compound; space group; theory; result
Sr6Bi2AsSe; No. 14; r2SCAN+rVV10; "EFG tensor eigenvalue Vzz for Bi -15.3 ×10²¹ V/m²; EFG asymmetry parameter η at the Bi site 0.67; abs(CQ) for Bi 156 MHz; highest NQR transition frequency for Bi 25.0 MHz; EFG tensor eigenvalue Vzz for As -5.22 ×10²¹ V/m²; EFG asymmetry parameter η at the As site 0.88"
CsCoPu2S4; No. 63; r²SCAN; "Co–S nearest-neighbor distance 2.32 angstrom; Pu–S nearest-neighbor distance 2.77 angstrom; Cs–S nearest-neighbor distance 3.41 angstrom"
YPd2Al3; P6/mmm; r²SCAN; "stiffness coefficient c11 205 GPa; stiffness coefficient c12 70.1 GPa; stiffness coefficient c13 77.2 GPa; stiffness coefficient c33 261 GPa; stiffness coefficient c44 72.6 GPa"
TlCeO(PO4); C2/c; r²SCAN; "⟨V_Bader⟩(Tl) 28.8 Å^3; ⟨V_Bader⟩(Ce) 16.2 Å^3; ⟨V_Bader⟩(P) 2.9 Å^3; ⟨V_Bader⟩(O) 16.1 Å^3"
InPu2Br6; No. 162; r2SCAN+rVV10; electron band mass 40.00 m₀
InCrO4Cl; No. 12; r2SCAN shifted to the HSE06 gap; "n (λ = 589 nm, E at 21° to a) 2.06; refractive index at 589 nm for light polarized along b 2.07; refractive index at 48° from [001] at a wavelength of 589 nm 2.10"
Ba2Ca3Zn2; Cmmm; r²SCAN; "Im ε_inter at ħω = 0.5 eV 45; Im ε_inter at ħω = 0.75 eV 36; Im ε_inter at ħω = 1 eV 41; Im ε_inter at ħω = 1.25 eV 21; Im ε_inter at ħω = 1.5 eV 14; Im ε_inter at ħω = 2 eV 6.9"
Sc5Pt2As; No. 140; r²SCAN; electron count per formula unit in the interstitial region 0.27
CeO(SeO4); C2/c; r²SCAN; incompressibility 29 GPa
Pd7CuAu4; No. 2; r²SCAN; net spin magnetic moment including spin–orbit interaction 0.00 μB per formula unit
Sr3PtSn2; Pnma; r²SCAN; "platinum 5d occupation number per atom 9.3; occupied Pt 5d band center relative to the Fermi level -2.98 eV; tin 5s occupation number per atom 1.7; occupied Sn 5s band center relative to the Fermi level -7.05 eV; tin 5p occupation number per atom 3.8; occupied Sn 5p band center relative to the Fermi level -1.53 eV"
Li2CrVS4; No. 12; r²SCAN; E_f -1.33 eV atom⁻¹